According to PBE, Al1 Cr4 Cu1 S8 (F-43m, #216) (under biaxial strain of +1.5% in the (001) plane) (remark: without LO-TO splitting) has a highest phonon wavenumber at q = 0 (without LO–TO splitting) of 389 cm⁻¹.

At the PBEsol level, InAlSb2 (P3m1) (+5.4% shear strain between [11-20] and [0001]) (remark: without LO-TO splitting) shows a highest phonon wavenumber at q = 0 (without LO–TO splitting) of 303 cm⁻¹.